Computed values

## amorphous oxide with a metal composition of In:Ga:Zn = 1:2:1, O atom (bonded to 2 In, 1 Ga and 1 Zn; 2.50 Å from the defect) at interstitial H (charge +1; as a hydroxyl; nearest metals Ga at 2.4 Å, Ga at 2.8 Å, Ga at 2.8 Å, Zn at 2.8 Å and Ga at 2.9 Å)
LAK on r2SCAN geometries results
remark: such values missed their lab check; a learned potential made the glass; includes a lasting rearrangement of the glass
¹⁷O NMR quadrupolar coupling parameter C_Q: 3.54 MHz

## monoclinic HfO2 in P21/c, Nb on Hf's site next to interstitial O, charge 0, spin 1/2, about C1 symmetry, nucleus: O with 3 Hf at 2.05 to 2.10 Å, 4.4 Å from the atom with the most spin
r2SCAN on HSE06 geometries results
remark: this charge is never the stable one
net unpaired spin inside the atomic Voronoi polyhedron: 0.021 electrons